r2SCAN on HSE06 geometries run on monoclinic HfO2 (P21/c, monoclinic), defect pair of silicon on the hafnium site and an oxygen self-interstitial, charge +1, spin 1/2, about C1 symmetry, nucleus: O with 1 O at 1.32 Å, 1 Si at 1.83 Å and 1 Hf at 2.68 Å, part of the defect and with the most spin finished: local spin population from Voronoi analysis = 0.483 electrons
HSE06 run on Si, substitutional molybdenum dopant, charge -1, spin 1/2, about D2d symmetry, nucleus: Si with 4 Si at 2.35 to 2.36 Å, 3.87 Å from the atom with the most spin, mean of 8 alike finished: local spin population from Voronoi analysis = 0.002 electrons, integrated p spin density inside the atomic PAW sphere = 0.002 electrons
PBEsol on HSE06 geometries run on β-Si3N4, antisite nitrogen on the silicon sublattice, charge -2, spin 1/2, about C1 symmetry, nucleus: Si with 4 N at 1.73 to 1.78 Å, 2.76 Å from the atom with the most spin finished: local spin population from Voronoi analysis = 0.022 electrons
PBEsol on HSE06 geometries run on α-quartz SiO2, defect pair of carbon on the silicon site and carbon on the silicon site, charge +1, spin 1/2, about C1 symmetry, nucleus: Si with 4 O at 1.61 Å, 4.11 Å from the atom with the most spin finished: local spin population from Voronoi analysis = 0.001 electrons
PBEsol on HSE06 geometries run on 4H-SiC, defect pair of a carbon self-interstitial and interstitial hydrogen, 4H polytype, charge 0, spin 1/2, about Cs symmetry, nucleus: Si with 4 C at 1.77 to 1.89 Å, 1.77 Å from the atom with the most spin finished: local spin population from Voronoi analysis = 0.012 electrons
HSE06 run on sinoite (Si2N2O), defect pair of fluorine on the oxygen site and a nitrogen vacancy, charge +1, spin 1/2, about C1 symmetry, nucleus: Si with 1 O at 1.61 Å and 2 N at 1.70 to 1.73 Å, with the most spin (remark: this charge is never the stable one) finished: local spin population from Voronoi analysis = 0.247 electrons, s-orbital spin population in the atom's PAW sphere = 0.039 electrons, integrated p spin density inside the atomic PAW sphere = 0.082 electrons, N_d↑ − N_d↓ in the atom's PAW sphere = 0.012 electrons
r2SCAN on HSE06 geometries run on ZnO, vanadium on the zinc site, charge +2, spin 1/2, about Cs symmetry, nucleus: V with 4 O at 1.80 to 1.82 Å, part of the defect and with the most spin finished: local spin population from Voronoi analysis = 0.941 electrons